Calculated properties

With r2SCAN, we obtain for Pb2SnS3 (Immm) a volume per atom of 26.0 Å³ per atom.
With PET-OMat-S (machine-learned potential), we obtain for Ru2PtNiAl4 (P4/mmm) a volume per atom of 13.4 Å³ per atom.
With SevenNet-0 (machine-learned potential), we obtain for GdPd2Si2 (Fmmm) a volume per atom of 17.4 Å³ per atom.
With r2SCAN, we obtain for MgZnGa (P$\bar{6}$m2, hexagonal) a volume per atom of 17.4 Å³ per atom.
With PET-OMat-S (machine-learned potential), we obtain for V$_{12}$MoW (P$\bar{1}$, triclinic) a volume per atom of 13.8 Å³ per atom.
With PET-OMat-S (machine-learned potential), we obtain for V$_4$Pd$_3$AuNi$_{16}$ (P$\bar{4}$3m, cubic) a volume per atom of 12.0 Å³ per atom.
Calculations on ScFeAl$_2$ (P4/mmm, tetragonal) with PBEsol (remark: doubtful: it relaxed to a cell whose proportions differ from the given one's by over 8%) yield a volume per atom of 14.9 Å³ per atom.
With r2SCAN, we obtain for Ag$_7$Cu$_2$ (C2/m, monoclinic) a volume per atom of 16.0 Å³ per atom.